First-principles data

At the r2SCAN level, the (100) surface of GaAlN2 in P-4m2, no. 115 (11.0 Å thin film) shows a γ_surf of 2.3 J/m².
According to PBE+D3(BJ), a neutral O vacancy (site 1 of 6) in MgCdZn4O6 in P3m1 (36-atom cell, from the pure elements) (remark: doubtful: it includes the strain energy of another functional's geometry) has a ΔE_f of 1.1 eV.
According to r2SCAN, Al substituting for Si (site 3 of 4) in Si6C5Ge in Pmm2 (1 in 24) has a DOS near E_F (about ±0.4 eV) of 0.050 states/eV per atom.
According to HSE06@PBE, the (110) surface of rutile GeO2 in P42/mnm (12.5 Å film) has an electron affinity (EA) of 6.1 eV.
According to r2SCAN, GaB5Sb6 in Cm, no. 8 has a mass density of 6.017 g/cm³, a mean nearest-neighbour (NN) spacing of 2.300 angstrom, a lattice parameter a of 14.22 angstrom, a lattice constant b of 3.786 angstrom, a c lattice constant of 9.108 angstrom and a β (conventional cell) of 105.9 degrees.
At the revTPSS level, Pt6NiCoSi8 in Cm, no. 8 (remark: doubtful: it includes the strain energy of another functional's geometry) shows a NiPt3Si4–CoPt3Si4 mixing energy (Pm endmembers as reference) of -1.655 meV/atom.
According to PBEsol, the (001) surface of Zr2HfN3 in Immm, no. 71 (4.8 Å thin film) has a vacuum work function of 3.2 eV.
According to r2SCAN, the (100) surface of InAg in C2/m, no. 12 (11.9 Å thin film) (remark: doubtful: the cells may differ in a second way, such as a distortion that only some of them made, so their differences needn't come from the stated change) has a vacuum work function of 4.2 eV.
At the PBEsol level, a neutral gallium vacancy defect (Vac(Ga)) in corundum-type Ga2O3 (cell size N_atoms = 40) shows a M_tot per cell of 3 Bohr magnetons and a highest spin moment of any atom of 0.255 Bohr magnetons.
At the PBE level, the (11-20) surface of CuPt-ordered GaInSb2 in R3m, no. 160 (4.5 Å thin film) shows an electron affinity (EA) of 3.8 eV.
According to LDA, the (11-20) surface of InCdScO4 in R3m, no. 160 (3.4 Å thin film) has an electron affinity (EA) of 4.3 eV.
According to LDA, silicon-site gallium (Ga(Si)) (site 4 of 7) in SnSi7C4Ge4 in P3m1, no. 156 (14.3% Ga-doped) has a DOS near E_F (about ±0.4 eV) of 0.131 states/eV per atom.
At the PBEsol level, PtIrNa8O8 in P4/m, no. 83 (remark: doubtful: a missing or small moment may come from starting with too little spin, or none) shows a calculated energy band gap of 0.0 eV.
At the LDA level, Sc9Al9SN17 in P31m shows a calculated largest energy gap near the Fermi level of 2.499 eV and a calculated energy gap between occupied and unoccupied states of 0.000 eV.
At the r2SCAN level, Hf4CN3 in C2/m, no. 12 shows a formation energy per atom of -1.8 eV per atom.
At the PBE level, a sheet of Hf2Te3Se shows a calculated energy band gap of 0.0 eV.
According to PBE, the (11-20) surface of K2NaCl3 in P-3m1 (6.5 Å film) has a mean nearest-neighbour (NN) spacing of 2.947 angstrom, a geometric slab thickness excluding atomic radii of 4.546 angstrom and a min. internuclear distance of 2.773 angstrom.
According to mBJ, TiZrSr2O6 in P4/mmm, no. 123 has a calculated energy band gap of 3.3 eV.
At the SevenNet-0 (machine-learned potential) level, InAg2AuO2 in P21/m shows a Voigt–Reuss–Hill shear modulus of 6.51 GPa, a Hill-averaged Young's modulus of 18.66 GPa and a highest Γ-point phonon frequency of the simulation cell of 576.4 cm-1.
According to PBE, the (001) surface of Al4Ni in I4/m, no. 87 (9.7 Å thin film) has a mean nearest-neighbour (NN) spacing of 2.497 angstrom, a geometric slab thickness excluding atomic radii of 8.611 angstrom and a min. internuclear distance of 2.477 angstrom.
At the PBE+D2 level, a sheet of InB2N3 in R-3c (2 layers) shows a VBM depth below vacuum of 5.4 eV.
Measurements on CrCuSe2 (R3m) find a = 3.669, c = 19.4 Å. At the PBEsol level, CrCuSe2 in R3m, no. 160 shows a lattice parameter a of 3.682 angstrom, a c lattice constant of 18.80 angstrom, a mass density of 6.173 g/cm³, a mean nearest-neighbour (NN) spacing of 2.385 angstrom and a min. internuclear distance of 2.309 angstrom.
At the PBE level, the (11-20) surface of AuAg in P-6m2 (8.7 Å film) shows a mean nearest-neighbour (NN) spacing of 2.817 angstrom, a geometric slab thickness excluding atomic radii of 7.242 angstrom and a min. internuclear distance of 2.748 angstrom.
According to PBE, the (0001) surface of Li5Sn2 in R-3m (19.8 Å film) has a vacuum work function of 3.5 eV.
According to GFN1-xTB (tight binding), Al4GaInAs6 in C222, no. 21 has a Voigt–Reuss–Hill shear modulus of 23.00 GPa, a Hill-averaged Young's modulus of 61.57 GPa, a highest Γ-point phonon frequency of the simulation cell of 359.6 cm-1, a GaAl2As3–InAl2As3 mixing energy (I-4m2 endmembers as reference) of -28.60 meV/atom, a ν_VRH of 0.339 and a theoretical Vickers hardness (H_v, empirical model) of 3.472 GPa.
At the PBEsol level, a neutral magnesium-on-lead antisite (Mg(Pb)) in PbMg2 in P-3m1, no. 164 (supercell of 27 atoms, under magnesium-rich conditions) (remark: doubtful) shows a ΔE_f of 0.1 eV.
According to GLLB-SC, the (11-20) surface of Ga2AlP3 in P3m1 (3.8 Å film) has a calculated energy band gap of 3.3 eV.
According to WC, PdCu3Zr3Si2 in P-62m, no. 189 (remark: doubtful: it includes the strain energy of another functional's geometry) has a Zr3Cu4Si2–Zr3Pd4Si2 mixing energy (P31m endmembers as reference) of 22.83 meV/atom.
According to r2SCAN, PdTiGe in P-62m, no. 189 has a formation energy per atom of -0.7 eV per atom.
At the r2SCAN level, the (010) surface of Mg2Hg2ZnTe5 in Cm (9.0 Å film) shows an electron affinity (EA) of 3.7 eV.
At the PBE level, BiInBa2 in Amm2, no. 38 shows a DOS near E_F (about ±0.2 eV) of 0.641 states/eV per atom and an average v_F of 3.075 10⁵ m/s.
According to PBE, the (110) surface of H4FeO2Cl2 in C2/m, no. 12 (5.8 Å thin film) has a magnetization M of 0.4 μ_B/atom.